DFT results

* α-Al₂O₃, C_{O}–C_{O} pair, charge +1, spin 1/2, about C1 symmetry, nucleus: Al with 5 O at 1.86 to 1.98 Å and 1 C at 2.04 Å, 2.04 Å from the atom with the most spin: HSE06 (remark: the sign means little, as η is near 1) quadrupole coupling eQVzz/h of ²⁷Al 3.62 MHz, field-gradient asymmetry η 0.97
* 2H-AlN, Zr_{Al}–Be_{Al} pair, charge +1, spin 1/2, about C1 symmetry, nucleus: Al with 4 N at 1.87 to 1.89 Å, 1.88 Å from the atom with the most spin: r2SCAN on HSE06 geometries quadrupole coupling eQVzz/h of ²⁷Al -3.35 MHz, net spin on the atom (in its Voronoi cell) -0.003 electrons
* h-BN (P63/mmc), Al on B's site next to Si on B's site, at the measured lattice, charge 0, spin 1/2, about C1 symmetry, nucleus: Al with 4 N at 1.75 to 2.07 Å, part of the defect, 2.78 Å from the atom with the most spin: PBEsol on HSE06 geometries quadrupole coupling eQVzz/h of ²⁷Al 18.0 MHz, net spin on the atom (in its Voronoi cell) 0.003 electrons
* beta-Si3N4 (P63/m), Al on Si's site next to Hf on Si's site, charge 0, spin 1/2, about Cs symmetry, nucleus: Al with 4 N at 1.79 to 1.86 Å, part of the defect, 1.86 Å from the atom with the most spin: PBEsol on HSE06 geometries quadrupole coupling eQVzz/h of ²⁷Al -8.15 MHz, net spin on the atom (in its Voronoi cell) -0.001 electrons